Compound & Space group & Functional & Result \\
\hline
AlWRu$_2$ & P4/mmm, no. 123 & r²SCAN & reflectance at a wavelength of 450 nm 52 %; reflectance at a wavelength of 550 nm 52 %; reflectance at a wavelength of 633 nm 56 %; reflectance at a wavelength of 650 nm 57 % \\
InTi$_2$N & P6$_3$/mmc, no. 194 & r²SCAN & reflectance at a wavelength of 450 nm 50 %; reflectance at a wavelength of 550 nm 56 %; reflectance at a wavelength of 633 nm 53 %; reflectance at a wavelength of 650 nm 54 % \\
Na2CdO2 & P21/c & r²SCAN & avg. Bader charge (Na) 0.85 e; avg. Bader charge (Cd) 1.05 e; avg. Bader charge (O) -1.38 e \\
V$_2$CsBr$_6$ & C2/m, no. 12 & r2SCAN+U+rVV10 & net magnetization 0.19 T; spin polarization at the Fermi level 100 % \\
Mn$_2$Ac$_3$LiO$_9$ & P$\bar{3}$m1, no. 164 & r2SCAN+U & m*$_{DOS}$ (electrons) 2.3 m_0; effective density of states at the conduction band edge at 300 K 8.8e+19 per cm³; energy offset of the next same-spin conduction band 0.52 eV; effective mass of holes 3.1 m_0; m*$_{DOS}$,h 4.8 m_0; effective density of states in the valence band at 300 K 2.7e+20 per cm³ \\
Zn$_2$Pt$_2$MgSr & P$\bar{3}$m1, no. 164 & r²SCAN & absorptive part of the interband relative permittivity at 3 eV 12; absorptive part of the interband relative permittivity at 5 eV 3.8 \\
Cu$_2$EuSrSe$_2$F$_2$ & P4mm, no. 99 & r²SCAN & formation energy -2.2 eV atom⁻¹ \\
Pt5ZnP & P4/mmm & r²SCAN & free-carrier plasma energy without interband screening 4.37 eV; lowest bulk plasmon energy 17.98 eV; α$_s$ (opaque sample) 38 %; fraction of daylight transmitted by a 10-nm-thick film 13 %; spectral extent of optical hyperbolicity 0.00 eV; avg. Im ε$_{inter}$ for λ from 800 to 2500 nm 34 \\